First-principles data

According to PBEsol (partly with r2SCAN force constants) + T-matrix and Boltzmann transport, fluorine at the carbon position (FC) in β-carborundum (defect charge +2, spin moment 1 μB, 1×10²⁰ defects per cm³, 300 K, BTE-RTA, phonon-electron scattering not included) (remark: the same calculation in r2SCAN missed its lab check on dopants that give free carriers; the defect's scattering is probably a little low; leaves out scattering by the defect's spin or reorientation; may not be converged in the phonon mesh; from a small supercell, whose images affect the defect strongly; rough, as an atom is too loosely held to be harmonic) has a vibrational frequency below which modes carry 50% of the phonon heat flux of 4.3 THz and a phonon MFP at 50% thermal conductivity accumulation of 300 nm.